Calculated properties

According to optB88-vdW//rev-vdW-DF2, the reaction 5 Ti(N(CH3)2)2Cl2(g) + 11 Si2Cl6(g) → Ti5Si3(s) + 19 SiCl4(g) + 10 CH3NCH2(g) + 5 H2(g) (remark: this method missed its lab check, putting depositions too far uphill) has a ΔEel for the reaction of 17.65 eV, a thermodynamic driving force as ΔG of reaction at 200 °C, each gas at 1 bar of 5.06 eV, a thermodynamic driving force as ΔG of reaction at 300 °C, each gas at 1 bar of 2.90 eV and a thermodynamic driving force as ΔG of reaction at 400 °C, each gas at 1 bar of 0.75 eV.
According to binary-encounter-Bethe (BEB) theory on G0W0 levels//ωB97X-D3(BJ), gaseous TeOF2 (name: difluorooxotellurium) (remark: not checked against measurements) has a peak position of the electron-impact ionization cross section of 96 eV.
According to r2SCAN+rVV10, an O atom (bonded to C and Si; one of 2 alike) of intact adsorbed SiPh(OMe)3 on bare (111)-oriented copper surface (coverage 0.67 per nm²) has an O-C bond distance of 1.42 Å, an O-Si bond distance of 1.63 Å and a vertical distance above the highest heavy atom of the adsorbate-free surface of 4.6 Å.
According to r²SCAN, an O atom (bonded to 1 In and 3 Zn; to 1 In and 4 Zn without the defect; 2.14 Å from the defect) at an O vacancy (charge +2; the missing O was bonded to 4 Zn; nearest metals Zn at 1.9 Å, Zn at 2.0 Å, Zn at 2.1 Å, Zn at 2.9 Å and Zn at 3.3 Å) in amorphous In-Zn oxide (In:Zn = 1:5) (remark: such values missed their lab check; a learned potential made the glass; the sign means little, as η is near 1) has a ¹⁷O QCC (C_Q) of 3.04 MHz and an EFG asymmetry parameter η of 0.92.